Simulation summary

Task: estimate the LAK on r²SCAN geometries result for an O atom (bonded to 1 In and 3 Zn; 2.95 Å from the defect) at an O vacancy (charge 0; the missing O was bonded to 1 In and 3 Zn; nearest metals In at 1.7 Å, Zn at 1.7 Å, Zn at 1.7 Å, Zn at 2.6 Å and Zn at 3.3 Å) in amorphous In-Zn oxide (In:Zn = 1:1) (remark: such values missed their lab check; a learned potential made the glass; the sign means little, as η is near 1).
Answer: ¹⁷O QCC (C_Q) 2.90 MHz